one-SH-one-H-per-dimer Ge(100)-(2×1) with all SH on the same side of the row, etch step (*Ge)2(*GeH)Ge(SH) + HBr(g) → (*Ge)2GeBr(SH) + *GeH2 (HBr breaking the Ge-Ge dimer bond), at a site where one Ge atom starts bonded to S at 2.26, Ge at 2.45, Ge at 2.46, Ge at 2.50 Å, 1.28 nm² cell by transition-state theory on ωB97M-V//r2SCAN+rVV10 (remark: r2SCAN+rVV10 missed its lab check on barriers; a lower path may exist) => log10 r (r in s⁻¹ per free site) from the gas phase at 1 Torr, 25 °C -16.8, log10 r (r in s⁻¹ per free site) from the gas phase at 1 Torr, 250 °C -8.4, log10 r (r in s⁻¹ per free site) from the gas phase at 1 Torr, 600 °C -3.8, lg(k/s⁻¹) at 25 °C, reactant already adsorbed -10.4, lg(k/s⁻¹) at 250 °C, reactant already adsorbed -0.4
GaAs (001) (beta2(2x4) reconstruction, otherwise clean), reaction H2(g) + CH3* → H* + CH4(g) (exchange with a surface group; the molecule's H atom bonds to the surface group's C atom, and the rest of the molecule stays on the surface) at a surface Ga atom at the trench's edge, a neighbouring As bears H, 2.55 nm² cell by transition-state theory on rev-vdW-DF2//r2SCAN+rVV10 (remark: not checked against measurements) => log10 r (r in s⁻¹ per free site), from the gas phase at 1 Torr and 400 °C -7.3, log10 r (r in s⁻¹ per free site), from the gas phase at 1 Torr and 550 °C -5.4, log10 r (r in s⁻¹ per free site), from the gas phase at 1 Torr and 700 °C -4.1
α-cristobalite SiO₂(101) at a hydroxyl coverage of 4.9 nm⁻² (one OH per silanol Si), reaction O-AlEt2* + N2O → O-AlEt(OEt)* + N2 (oxidant's insertion; following O-H* + AlEt3 → O-AlEt2* + C2H6; the grafted Al is bonded to one O and one OH of the surface), 1.63 nm² cell by transition-state theory on rev-vdW-DF2//r2SCAN+rVV10 (remark: not checked against measurements) => log10 of the barrier-crossing rate in s⁻¹ per vacant site from the gas phase at 100 °C and 1 Torr -12.4, log10 of the barrier-crossing rate in s⁻¹ per vacant site from the gas phase at 200 °C and 1 Torr -9.3, log10 of the barrier-crossing rate in s⁻¹ per vacant site from the gas phase at 300 °C and 1 Torr -7.2, log10 of the barrier-crossing rate in s⁻¹ per vacant site from the gas phase at 400 °C and 1 Torr -5.7, lg(k/s⁻¹) for passage over the barrier from the adsorbed state at 100 °C -5.1, lg(k/s⁻¹) for passage over the barrier from the adsorbed state at 200 °C -1.5